non-crystalline Ga-Zn oxide of metal composition Ga:Zn = 1:5, O atom (bonded to 4 Zn; 3.69 Å from the defect) at interstitial H (charge +1; as a hydroxyl; nearest metals Ga at 2.5 Å, Zn at 2.6 Å, Zn at 2.9 Å, Zn at 2.9 Å and Zn at 3.0 Å)
functional: HSE06 on r²SCAN geometries
remark: such values missed their lab check; a learned potential made the glass; the sign means little, as η is near 1
quadrupole coupling C_Q of ¹⁷O: -2.14 MHz

W substituting for Al at the RuAl(110)/Si-terminated 3C-SiC(111) coincidence interface, energetically preferred site, 1.64 nm² of interface per solute atom, 13:20 surface cells matched at 16.1°, mismatch strain of 0.8% and -1.3% taken up by SiC
functional: r2SCAN meta-GGA
remark: an idealized interface, with no sites tried inside the SiC; the host has moments that may be an artifact
shortest W-Ru distance from the solute: 2.57 Å
shortest W-Al distance from the solute: 2.88 Å
Bader charge of the W solute: 0.91 e
Voronoi volume of the W solute: 13.5 Å³

ordered Hf₀.₅Zr₀.₅O₂ [Pc], tungsten-on-hafnium substitution (WHf), polar orthorhombic phase, Hf and Zr in alternate (001) planes, charge -2, spin 1, about C1 symmetry, nucleus: W with 6 O at 2.07 to 2.28 Å and 1 Zr at 2.87 Å, part of the defect and with the most spin
functional: PBEsol on HSE06 geometries
remark: transition-metal guests' couplings missed their lab check; this charge is never the stable one; the orbital term is left out, and may be large; the isotropic part lacks core polarization
axial ¹⁸³W hyperfine coupling b (A∥ = a + 2b): 6.97 MHz

amorphous InGaZnO4 of low density (5.53 g/cm³), In atom (neighbours O at 2.06, 2.11, 2.19 and 2.28 Å; H at 1.80 Å; nearest metal Ga at 3.23 Å; 1.8 Å from the defect) at an O vacancy holding one H (charge 0; as H on metal; the missing O was bonded to 4 In; nearest metals In at 2.2 Å, In at 2.3 Å, In at 2.6 Å, In at 2.7 Å and Ga at 3.6 Å)
functional: LAK on r²SCAN geometries
remark: not checked against measurements; a learned potential made the glass; the isotropic part lacks core polarization; this form is never the stable one in HSE06
isotropic ¹¹⁵In hyperfine coupling: 280 MHz
principal ¹¹⁵In hyperfine value (smallest in size): 268 MHz
principal ¹¹⁵In hyperfine value (middle in size): 269 MHz
principal ¹¹⁵In hyperfine value (largest in size): 302 MHz

single Mo adatom on Al(111) with W in a quarter of its top layer
functional: r²SCAN+rVV10
remark: the added element's arrangement is assumed
distance to the nearest Al atom (at the easiest hop's saddle): 2.62 Å
height above the clean surface's outermost atom (at the easiest hop's saddle): 2.04 Å
magnitude of its Hirshfeld spin moment (at the easiest hop's saddle): 4.06 μB

hydroxylated α-Al₂O₃(0001) surface with 15.3 bridging OH groups per nm², band of the Al-O stretch of OH bonded to two Al and Hf (mixed with the motion of the slab's own bonds; antisymmetric Al-O stretch of OH bonded to two Al; the lower in wavenumber of 2 such; one mode per cell) at the reacting site before the step O-H* + (O)2HfCl2* → (O)3HfCl* + HCl (earlier: HfCl4 binds at O-H and loses Cl as HCl, then the grafted group loses Cl as HCl to another O-H), 1.4 nm² per periodic cell
functional: DFT (PBEsol)
remark: such values missed their lab check in r2SCAN+rVV10; less sure, as it couples to atoms that were held
harmonic wavenumber: 589 cm-1

hexagonal NTa [P-62m], palladium-on-nitrogen substitution (PdN), chemical potentials bounded by the elemental phases or spontaneous vacancy formation, competing compounds not considered
functional: PBEsol on r²SCAN geometries
remark: not checked against measurements; may not be converged with the cell's size
solution energy (Ta-rich, Pd from bulk Pd): 5.24 eV
solution energy (N-rich, Pd from bulk Pd): 7.93 eV

bare Ru(0001), band of the bend of CH bonded to two C and Ru (mixed with the C-C stretch of CH bonded to two C and Ru; the highest in wavenumber of 7 such; 2 modes per cell) at the reacting site after the step RuCp2 → Ru(C5H5)* + C5H5*, 1.0 nm² cell
functional: r²SCAN+rVV10
remark: not checked against measurements; the product may have lower forms
infrared intensity (per cell, field normal to the surface): 0.0 km/mol

non-crystalline Ga-Zn oxide of metal composition Ga:Zn = 2:1, Ga atom (bonded to 4 O at 1.81 to 1.88 Å) (the lower in coupling of 2 such), non-defective cell, melt-quench realization 5
functional: r2SCAN meta-GGA
remark: such values missed their lab check; a learned potential made the glass
quadrupole coupling C_Q of ⁷¹Ga: 10.3 MHz
field-gradient asymmetry η: 0.60

SiH(SiH₃)₂-H + HF (Si-H cleavage in water, Si cluster model), extra explicit waters: 4, etchant: 1 M, mechanism: associative
functional: DLPNO-CCSD(T)/CBS//B3LYP-D4 plus ωB97M-V/SMD solvation
remark: this method missed its lab check
Gibbs energy barrier at 25 °C (largest rise from the reactants or any minimum reached first): 101.5 kJ/mol
log10 of the Eyring rate per bond in s⁻¹ (25 °C, 1 mol/L of etchant): -5.0

regular Hf–O bond, near-interface, HfO₂ on Si(001), 1.7 Å into the amorphous HfO2 from interface 1, the upper (001) face of Si against HfO2, total charge 0, reaction: among the atoms of Hf-O + HF, a step that breaks Si-O, O-Hf, O-H and Hf-F and forms Si-F, O-H and O-Hf
functional: r²SCAN + transition-state theory with a kT/h prefactor
remark: one path at one site in one model; a more direct path may be much lower; an end point may not be fully relaxed; not checked against measurements
log10 of the zero-point-corrected forward rate per second (at 125 °C): -17.6
log10 of the zero-point-corrected forward rate per second (at 400 °C): -4.9
log10 of the zero-point-corrected reverse rate per second (at 125 °C): 1.4
log10 of the zero-point-corrected reverse rate per second (at 400 °C): 6.3

the reaction CH3C(CH)NC(CH2)NC(CH2)CH3* → CH3C(CH)NC(CH2)NC(CH2)CH2* + H* on Al/Cu-terminated η2-CuAl(001) (axes b < c < a)
functional: r²SCAN+rVV10//rev-vdW-DF2
remark: not checked against measurements
reaction energy (each species adsorbed separately): 0.61 eV

the reaction SiH3CH3* → CH3* + SiH3* on Ni/Si-terminated NiSi(111) precovered with 1.9 (EtCp) per nm², 1.54 nm² cell
functional: RPBE//rev-vdW-DF2
remark: the clean surface was searched harder than the layer; only an estimate, as no saddle converged; it binds differently on the clean surface; the clean surface's cell may differ in width
energy of the transition state less that on the clean surface, both relative to the gas: -0.16 eV

gas-phase reaction MoO2(acac)2 + SiH(NH2)3 → MoH(O)2(acac) + Si(NH2)3(OC(CH3)(CHC(O)(CH3))), second reactant: a molecular model of a hydride on nitride; surface modeled: silicon nitride; acac: acetylacetonate
functional: ωB97M-V//ωB97X-D3(BJ)
remark: not checked against measurements
reaction enthalpy at 298 K: 35.6 kJ/mol
Gibbs energy of reaction at 100 °C and 1 bar: 25.8 kJ/mol
Gibbs energy of reaction at 200 °C and 1 bar: 23.4 kJ/mol
Gibbs energy of reaction at 300 °C and 1 bar: 21.1 kJ/mol
Gibbs energy of reaction at 400 °C and 1 bar: 18.8 kJ/mol

the reaction Ir(MeCp)(cod)(g) + 9/2 CH3CH(CH3)OH(g) → Ir(s) + 9/2 CH3C(CH2)OH(g) + 7 C2H4(g), cod: 1,5-cyclooctadiene
functional: RPBE//rev-vdW-DF2
remark: this method missed its lab check, putting depositions too far uphill
electronic reaction energy: 5.21 eV
reaction free energy with each gas at 1 bar (200 °C): -0.57 eV
reaction free energy with each gas at 1 bar (300 °C): -1.64 eV
reaction free energy with each gas at 1 bar (400 °C): -2.70 eV

BaZrO₃ perovskite with 1 W on Zr sites and 1 barium vacancy per 8 f.u., lowest-energy configuration in the search, zero-stress geometry, symmetry R3m
functional: DFT-LDA
remark: not checked against measurements
calculated band gap: 2.44 eV

m-HfO₂, pair made of a niobium-on-hafnium substitution and a silicon-on-hafnium substitution (NbHf–SiHf), spin magnetic moments of 0 and 1 μB in charge states +1 and 0, respectively
functional: r2SCAN meta-GGA
remark: the host also self-traps holes; such energies were too low in their lab check
vertical emission energy if radiative (hole capture at charge 0): 2.59 eV
vertical photoionization energy (hole release from charge +1): 4.22 eV

Mg_4 supported on Si(100)(2×1)-H, two H per dimer (one on each dimer atom), unreacted with the surface
functional: HSE06+D3(BJ)//r²SCAN+rVV10
remark: the same calculation in r2SCAN+rVV10 missed its lab check; rests on an intact structure that is metastable against reacting with the surface; the program warned about an electronic state
energy of the heaped or upright form less the flat-lying form: 0.31 eV

bare RuO2(110), ordered monolayer of C6H6O (R-OH → RO* + H*, R = phenyl, H* on a surface anion), 2.55 molecules per nm², 1 per cell
functional: rev-vdW-DF2
remark: this kind of calculation missed its lab check; r2SCAN+rVV10's magnetism here may be an artefact; without spin, though the layer may be magnetic
monolayer thickness (from the uncoated surface's top atom to the molecules', not counting H): 2.8 Å

(100)-oriented Si₀.₅Ge₀.₅ in the 2×1 dimer reconstruction with one chemisorbed Cl at every dimer atom, Al atom (in C4H10AlO; bonded to O and C, and to Cl of the surface) of reacted AlMe2(OiPr) (split into C4H10AlClO (with Cl from the slab, with no bond to the surface) and CH3 (on Ge)), θ = 0.82 nm⁻²
functional: r²SCAN ΔSCF on r²SCAN+rVV10 geometries
remark: not checked against measurements; one random arrangement of the alloy; other products may be lower
core-level Al 2p3/2 binding-energy shift (relative to Al bonded to O and 2 C in gaseous AlMe2(OiPr)): 0.21 eV
initial-state part of the Al 2p3/2 shift (relative to Al bonded to O and 2 C in gaseous AlMe2(OiPr)): 1.37 eV
final-state (screening) part of the Al 2p3/2 shift (relative to Al bonded to O and 2 C in gaseous AlMe2(OiPr)): -1.16 eV

an extra Zn atom in amorphous Zr2Al2O7, charge +2, mean over cells
functional: PBEsol on r²SCAN geometries
remark: not checked against measurements; a learned potential made the glass; a lower path may be missing
barrier to migrate 10 Å from its lowest site: 2.22 eV

Mn substituting for Ti at the coincidence interface of C54 TiSi2(001) with Ta-terminated WC-type TaN(0001), one solute atom per 1.38 nm², matched at 7:19 surface cells, rotated by 4.2°, TaN strained by -1.2% and -1.8%, with a the shortest axis and c the longest
functional: r2SCAN meta-GGA
remark: not checked against measurements; an idealized interface, with no sites tried inside the TaN; the host has moments that may be an artifact; the conductor would break within itself first
free-surface segregation energy from a substitutional site in bulk TiSi2 (negative if bound) (solute on the TaN fracture surface): -0.27 eV

thermal ALD of Cu on Cu(111) from [Cu(iPr-amd)]2, then H₂, doses: 10 Pa for 2 s then 100 Pa for 10 s, with 5 s purges, iPr-amd: N,N'-diisopropylacetamidinate
functional: a mean-field microkinetic model on r²SCAN+rVV10//rev-vdW-DF2 (worse than guessing on published processes)
remark: this model missed its lab check; the precursor already loosens a ligand as it lands; the model has no sink for the precursor's carbon, so any that stays limits growth; unlimited, CVD-like growth from an endless supply of gas, with solid C favoured
net Cu growth per cycle (300 °C): 110000 atoms/nm²
net Cu growth per cycle (400 °C): 200000 atoms/nm²

wurtzite GaN [P6₃mc], gold-on-gallium substitution (AuGa), charge -1, spin 1/2, about C3v symmetry, nucleus: Ga with 4 N at 1.92 to 1.96 Å, 3.21 Å from the atom with the most spin, mean of 3 alike
functional: DD-PBE0 on HSE06 geometries
quadrupole coupling eQVzz/h of ⁶⁹Ga: 8.65 MHz
net spin on the atom (in its Voronoi cell): 0.000 electrons